First-principles data

formula; symmetry; system; method; remark; result
chalcopyrite BeSiAs2; I-42d; -; r2SCAN+D3(BJ); -; "mean electronic relative permittivity 9.632; long-wavelength refractive index (mean over directions) 3.103"
LaIrCuZn; R3m; -; DFT-PBEsol; -; volume 19.3 Å³/atom
ordered SnSe0.5Te0.5; No. 166; constrained to the Pb2SeTe lattice; DFT-HSE06; -; calculated smallest direct gap 0.280 eV
AlGaSrTe4; No. 125; -; DFT-r2SCAN; -; "mean electronic relative permittivity 7.013; long-wavelength refractive index (mean over directions) 2.648"
HfV3CN3; No. 107; -; DFT-r2SCAN; -; energy of formation -1.13 eV/atom
In5B2AsSb6; R3m; -; DFT-PBEsol; -; energy of formation 0.24 eV/atom
CoRuMgSi; No. 216; -; DFT-r2SCAN; -; phonon-limited resistivity at 300 K 4.4 μΩ cm
TeSeO6; No. 148; uniaxial strain ε = +2.4% along [0001]; DFT-r2SCAN; -; mean transverse strain -0.876 %
Ba2P; I4/mmm; -; r2SCAN+SOC; doubtful; density of states within about 0.4 eV of the Fermi level 0.464 states/eV per atom
InGa3Se4I4; P1; -; PET-OMat-S+D3(BJ) (machine-learned potential); -; energy of formation -0.66 eV/atom
Cs2Na2Cd2Te3Se; C2; -; DFT (LDA); doubtful: it includes the strain energy of another functional's geometry; energy of formation -0.83 eV/atom
SnSi5Ge4; Imm2; -; DFT-PBEsol; -; volume 22.3 Å³/atom
PdNi2Al; P4/mmm; -1.5% uniaxial strain along [001], other dimensions held; PET-OMat-S (machine-learned potential); without LO-TO splitting; top optical phonon 311 cm-1
ordered LaAl0.5Ga0.5O3; No. 148; -; DFT-PBEsol; -; highest zone-centre vibration of the computed cell 728.6 cm⁻¹
Bi4AgNi; No. 123; -; MACE-MPA-0 (machine-learned potential); -; volume 27.3 Å³/atom
GaIn5As6; No. 157; -; DFT-r2SCAN; -; "highest zone-centre vibration of the computed cell 240.7 cm⁻¹; energy of mixing from InAs and GaAs in the P63mc structure 6.308 meV/atom"